Simulation summary

4H-SiC, Ta_i center by G0W0 from r2SCAN + r2SCAN relaxation energies (remark: a lower state may be missing; spin-orbit coupling matters here, and is left out; less sure for a partly filled d or f shell; a charge may not be stable; an unsure finite-size correction; the host's gap may be too narrow; not converged with the cell's size; not checked against measurements) -> transition level above valence band (+5/+4) 0.07 eV
diamond-cubic Ge (Fd-3m), Bi on Ge's site next to a vacancy of Ge, net spin 1 μB at charge -2 and 0 μB at charge -3 by HSE06 (remark: depends on the cell's size) -> transition level above valence band (-2/-3) 0.58 eV, transition level below conduction band (-2/-3) 0.22 eV
Nb_W with an adjacent S vacancy in freestanding single-layer 2H-WS2 by r2SCAN+rVV10+SOC (remark: a carrier spreads over the cell; such values missed their lab check) -> transition level above valence band (0/-1) 0.42 eV, transition level below conduction band (0/-1) 1.29 eV, transition level relative to the vacuum level (0/-1) -5.30 eV
Si2ON2 (Cmc21), Be on Si's site by DD-RSH-CAM (remark: the host's gap may be too wide) -> transition level above valence band (0/-1) 2.46 eV, transition level below conduction band (0/-1) 5.65 eV, transition level above valence band (-1/-2) 3.17 eV, transition level below conduction band (-1/-2) 4.94 eV
wurtzite GaN, N_Ga center, total magnetic moment 1 μB for q = -1 and 2 μB for q = -2 by DD-r2SCAN (remark: the spin is unsure) -> transition level above valence band (-1/-2) 2.77 eV, transition level below conduction band (-1/-2) 0.92 eV
inner-site O_N defect in an isolated WSi2N4 monolayer by HSE06 (remark: one charge is never the lowest in HSE06 (negative U); such values missed their lab check) -> transition level above valence band (+1/0) 1.89 eV, transition level below conduction band (+1/0) 0.75 eV, transition level relative to the vacuum level (+1/0) -3.59 eV, transition level above valence band (0/-1) 1.84 eV, transition level below conduction band (0/-1) 0.79 eV, transition level relative to the vacuum level (0/-1) -3.64 eV
cubic In2O3, O_i center, ground-state structure at each charge state q by DD-r2SCAN (remark: not checked against measurements) -> transition level above valence band (+1/0) 1.43 eV, pressure coefficient of the transition level's height above the valence band (+1/0) -9 meV/GPa, pressure coefficient of the transition level's depth below the conduction band (+1/0) 45 meV/GPa
N-site Ga substitutional in a freestanding hexagonal BN sheet by r2SCAN+rVV10 (remark: such values missed their lab check) -> transition level above valence band (+1/0) 1.08 eV, transition level relative to the vacuum level (+1/0) -4.97 eV, transition level above valence band (0/-1) 3.90 eV, transition level relative to the vacuum level (0/-1) -2.14 eV
cubic BAs (F-43m), F on As's site by HSE06 -> transition level above valence band (+1/0) 0.62 eV, transition level below conduction band (+1/0) 1.21 eV, transition level above valence band (0/-1) 1.22 eV, transition level below conduction band (0/-1) 0.61 eV
ZrO2 (P42/nmc), N on O's site by DD-RSH-CAM (remark: this method missed its lab check) -> transition level above valence band (+2/+1) 2.97 eV, transition level below conduction band (+2/+1) 3.70 eV, transition level above valence band (+1/-1) 3.10 eV, transition level below conduction band (+1/-1) 3.57 eV
hexagonal La2O3, Bi_La center by G0W0 from r2SCAN + r2SCAN relaxation energies (remark: spin-orbit coupling matters here, and is left out; r2SCAN misplaces the host's 4f levels; a charge may not be stable; the host's gap may be too narrow; not converged with the cell's size; not checked against measurements) -> transition level above valence band (-2/-3) 4.34 eV, transition level above valence band (-3/-4) 4.36 eV
InGaZnO4 (P2/m), Sn on Ga's site next to interstitial H, with its cations ordered, net spin 1 μB at charge +1 and 0 μB at charge 0, in a metastable form at charge +1 by HISS (remark: one charge is never the lowest (negative U); the pair isn't bound at some charges; this method missed its lab check) -> transition level above valence band (+1/0) 1.78 eV, transition level below conduction band (+1/0) 2.27 eV